Computed values

With rev-vdW-DF2, we obtain for CO/Si-terminated NbSi₂(101̄2) with an O precoverage of 11.7 nm⁻² (1.53 nm² cell) (remark: the surface itself rearranges; the layer rearranges into a higher form than its reference, and a lower one may exist; the layer has a lower arrangement that the search missed; may include a further rebuilding of the surface) a shortest bond from adsorbate C to surface Nb of 2.11 Å and a C-O bond length within the adsorbate of 1.16 Å.